First-principles data

Task: estimate the RPBE result for Mo diffusion along the Σ13 (31-40)[0001] symmetric tilt grain boundary in hcp Ru (remark: the same calculation in r2SCAN missed its lab check).
Answer: solute segregation energy from the preferred site in bulk ruthenium (negative for binding) -0.34 eV